r2SCAN ΔSCF on r2SCAN+rVV10 geometries run on α-cristobalite SiO2(101) with 4.9 single silanols per nm², C atom (in C5H7NiO2; bonded to H and 2 C) of the adsorbed product of the step O-H* + Ni(acac)2 → O-Ni(acac)* + Hacac, coverage 0.61 per nm² (remark: its lab check passed, but had no case like this; the product may have lower forms) finished: core-level C 1s binding energy (from the vacuum level of the adsorbate-free surface, calibrated to one measured line) = 289.99 eV